Compound, Symmetry, Theory, Average volume per atom [A^3/atom]
monoclinic Li3Ca2PN4, C2/m, r2SCAN, 11.0
monoclinic Ba4PoS3, C2/m, r2SCANh, 36.2